Computed values

Task: estimate the B2GP-PLYP-D3(BJ)//ωB97X-D3(BJ) result for the gas-phase dissociative ionization e⁻ + ScH(NMe2)2 → ScH(NMe2) + NMe2⁺ (rearranged) + 2 e⁻ (remark: not checked against measurements).
Answer: minimum energy thermochemically required for the reaction at 0 K 9.66 eV

Task: estimate the CCSD(T)//ωB97X-D3(BJ) result for the gas-phase ion-pair formation e⁻ + Sn(allyl)Me3 → SnMe3⁺ + allyl⁻ + e⁻ (remark: not checked against measurements).
Answer: minimum energy thermochemically required for the reaction at 0 K 8.31 eV

Task: estimate the ωB97M-V//ωB97X-D3(BJ) result for the gas-phase dissociative electron attachment e⁻ + Cr(CO)4(NCMe) → Cr(CO)3(NCMe)⁻ + CO (NCMe: acetonitrile) (remark: not checked against measurements; the double hybrid and the other functionals disagree).
Answer: minimum energy thermochemically required for the reaction at 0 K -0.31 eV

Task: estimate the ωB97M-V//ωB97X-D3(BJ) result for the gas-phase dissociative ionization e⁻ + Cu(acac)(NMe3) → Cu(NMe3) + acac⁺ (rearranged) + 2 e⁻ (acac: acetylacetonato) (remark: not checked against measurements).
Answer: minimum energy thermochemically required for the reaction at 0 K 12.38 eV

Q: What does PBE0-D3(BJ)//ωB97X-D3(BJ) give for the gas-phase ion-pair formation e⁻ + Cr(CO)5(CNMe) → Cr(CO)4(CNMe)⁻ + CO⁺ + e⁻ (CNMe: methyl isocyanide) (remark: not checked against measurements)?
A: The minimum energy thermochemically required for the reaction at 0 K is 14.16 eV.

Task: estimate the B2GP-PLYP-D3(BJ)//ωB97X-D3(BJ) result for the gas-phase ion-pair formation e⁻ + Se(NH2)(NHtBu) → Se(NH2)⁻ + NHtBu⁺ (rearranged) + e⁻ (remark: not checked against measurements).
Answer: minimum energy thermochemically required for the reaction at 0 K 5.78 eV

Task: estimate the ωB97M-V//ωB97X-D3(BJ) result for the gas-phase dissociative ionization e⁻ + LaCl2(OSiMe3) → LaCl2 + OSiMe3⁺ (rearranged) + 2 e⁻ (remark: not checked against measurements).
Answer: minimum energy thermochemically required for the reaction at 0 K 11.77 eV

Q: What does CCSD(T)//ωB97X-D3(BJ) give for the reaction GeCl3(O2CH)(g) + e⁻ → GeCl3⁺(g) + O2CH(g) + 2e⁻ (remark: not checked against measurements)?
A: The minimum energy thermochemically required for the reaction at 0 K is 12.49 eV.

Q: What does r²SCAN-D4//ωB97X-D3(BJ) give for the reaction Mn(NH2)(CO)3(g) + e⁻ → Mn(NH2)(CO)2⁺(g) + CO(g) + 2e⁻ (remark: not checked against measurements)?
A: The minimum energy thermochemically required for the reaction at 0 K is 8.90 eV.

Q: What does r²SCAN-D4//ωB97X-D3(BJ) give for the gas-phase dissociative ionization e⁻ + NbPhCl4 → NbCl4⁺ + Ph + 2 e⁻ (remark: not checked against measurements)?
A: The minimum energy thermochemically required for the reaction at 0 K is 9.68 eV.

Q: What does CCSD(T)//ωB97X-D3(BJ) give for the gas-phase ion-pair formation e⁻ + Al(MeCp)Me2 → AlMe2⁺ + MeCp⁻ + e⁻ (remark: not checked against measurements)?
A: The minimum energy thermochemically required for the reaction at 0 K is 7.90 eV.

Task: estimate the B2GP-PLYP-D3(BJ)//ωB97X-D3(BJ) result for the gas-phase DEA channel Cr(CO)4(PF3) + e⁻ → Cr(CO)4⁻ + PF3 (remark: not checked against measurements; spin-contaminated).
Answer: minimum energy thermochemically required for the reaction at 0 K 0.04 eV

Q: What does CCSD(T)//ωB97X-D3(BJ) give for the gas-phase ion-pair formation e⁻ + FeCp(NH2) → Fe(NH2)⁺ + Cp⁻ + e⁻ (remark: not checked against measurements)?
A: The minimum energy thermochemically required for the reaction at 0 K is 9.30 eV.

Q: What does ωB97M-V//ωB97X-D3(BJ) give for the gas-phase dissociative electron attachment e⁻ + CuF(hfac) → Cu(hfac)⁻ + F (hfac: hexafluoroacetylacetonato) (remark: not checked against measurements)?
A: The minimum energy thermochemically required for the reaction at 0 K is 2.14 eV.

Task: estimate the ωB97M-V//ωB97X-D3(BJ) result for the gas-phase dissociative ionization e⁻ + B(NMe2)2 → B(NMe2) + NMe2⁺ (rearranged) + 2 e⁻ (remark: not checked against measurements).
Answer: minimum energy thermochemically required for the reaction at 0 K 8.91 eV

Q: What does CCSD(T)//ωB97X-D3(BJ) give for the gas-phase dissociative electron attachment e⁻ + CuCl(PMe3) → Cu(PMe3)⁻ (as loosely held pieces) + Cl (remark: not checked against measurements)?
A: The minimum energy thermochemically required for the reaction at 0 K is 4.64 eV.

Q: What does ωB97M-V//ωB97X-D3(BJ) give for the gas-phase dissociative ionization e⁻ + LaCl2(OEt) → LaCl2 + OEt⁺ (rearranged) + 2 e⁻ (remark: not checked against measurements)?
A: The minimum energy thermochemically required for the reaction at 0 K is 11.30 eV.

Task: estimate the PBE0-D3(BJ)//ωB97X-D3(BJ) result for the gas-phase dissociative ionization e⁻ + Ga(SMe)3 → Ga(SMe)2 + SMe⁺ (rearranged) + 2 e⁻ (remark: not checked against measurements).
Answer: minimum energy thermochemically required for the reaction at 0 K 11.28 eV

Task: estimate the CCSD(T)//ωB97X-D3(BJ) result for the gas-phase dissociative ionization e⁻ + Fe(CO)3(NH3) → Fe(CO)2(NH3) + CO⁺ + 2 e⁻ (remark: not checked against measurements; some of this molecule's thresholds have a large triples correction; spin-contaminated).
Answer: minimum energy thermochemically required for the reaction at 0 K 15.71 eV

Q: What does r²SCAN-D4//ωB97X-D3(BJ) give for the gas-phase ion-pair formation e⁻ + V(tBu)Cl3 → V(tBu)Cl2⁺ + Cl⁻ + e⁻ (remark: not checked against measurements)?
A: The minimum energy thermochemically required for the reaction at 0 K is 7.73 eV.

Task: estimate the ωB97M-V//ωB97X-D3(BJ) result for the gas-phase dissociative electron attachment e⁻ + BH(tBu)2 → B(tBu)2 + H⁻ (remark: not checked against measurements).
Answer: minimum energy thermochemically required for the reaction at 0 K 3.68 eV

Task: estimate the ωB97M-V//ωB97X-D3(BJ) result for the gas-phase dissociative electron attachment e⁻ + TeMe(NHtBu) → TeMe⁻ + NHtBu (remark: not checked against measurements).
Answer: minimum energy thermochemically required for the reaction at 0 K 0.38 eV

Task: estimate the CCSD(T)//ωB97X-D3(BJ) result for the gas-phase dissociative ionization e⁻ + ZrCl4(PH3) → ZrCl4 + PH3⁺ + 2 e⁻ (remark: not checked against measurements).
Answer: minimum energy thermochemically required for the reaction at 0 K 10.21 eV

Task: estimate the PBE0-D3(BJ)//ωB97X-D3(BJ) result for the gas-phase dissociative ionization e⁻ + Co(tBu-dad)2 → Co(tBu-dad) + tBu-dad⁺ + 2 e⁻ (tBu-dad: 1,4-di-tert-butyl-1,4-diazabutadiene) (remark: not checked against measurements; a ground state's spin is unsure).
Answer: minimum energy thermochemically required for the reaction at 0 K 11.63 eV

Task: estimate the B2GP-PLYP-D3(BJ)//ωB97X-D3(BJ) result for the gas-phase ion-pair formation e⁻ + PMe2(SiMe3) → PMe(SiMe3)⁺ (rearranged) + CH3⁻ + e⁻ (remark: not checked against measurements).
Answer: minimum energy thermochemically required for the reaction at 0 K 10.02 eV

Task: estimate the CCSD(T)//ωB97X-D3(BJ) result for the gas-phase dissociative ionization e⁻ + TaCl3(OEt) → TaCl2(OEt)⁺ + Cl + 2 e⁻ (remark: not checked against measurements).
Answer: minimum energy thermochemically required for the reaction at 0 K 10.99 eV

Task: estimate the PBE0-D3(BJ)//ωB97X-D3(BJ) result for the gas-phase dissociative electron attachment e⁻ + Ti(C5Me5)H3 → TiH3⁻ + C5Me5 (remark: not checked against measurements).
Answer: minimum energy thermochemically required for the reaction at 0 K 2.65 eV

Task: estimate the PBE0-D3(BJ)//ωB97X-D3(BJ) result for the gas-phase dissociative electron attachment e⁻ + In(OH)(Me-amd)2 → In(OH)(Me-amd) + Me-amd⁻ (Me-amd: N,N'-dimethylacetamidinato) (remark: not checked against measurements).
Answer: minimum energy thermochemically required for the reaction at 0 K 1.56 eV

Q: What does r²SCAN-D4//ωB97X-D3(BJ) give for the gas-phase dissociative electron attachment e⁻ + SiCl3(hmds) → SiCl2(hmds)⁻ + Cl (hmds: bis(trimethylsilyl)amido) (remark: not checked against measurements)?
A: The minimum energy thermochemically required for the reaction at 0 K is 2.39 eV.

Q: What does r²SCAN-D4//ωB97X-D3(BJ) give for the gas-phase dissociative electron attachment e⁻ + B(iPr)3 → B(iPr)2 + iPr⁻ (remark: not checked against measurements)?
A: The minimum energy thermochemically required for the reaction at 0 K is 4.10 eV.

Task: estimate the CCSD(T)//ωB97X-D3(BJ) result for the gas-phase dissociative electron attachment e⁻ + Ir(acac) → Ir + acac⁻ (acac: acetylacetonato) (remark: not checked against measurements; some of this molecule's thresholds have a large triples correction; includes a large, rough spin-orbit shift).
Answer: minimum energy thermochemically required for the reaction at 0 K 0.55 eV

Q: What does CCSD(T)//ωB97X-D3(BJ) give for the gas-phase dissociative ionization e⁻ + YCl3(SMe2) → YCl2(SMe2) + Cl⁺ + 2 e⁻ (remark: not checked against measurements)?
A: The minimum energy thermochemically required for the reaction at 0 K is 18.64 eV.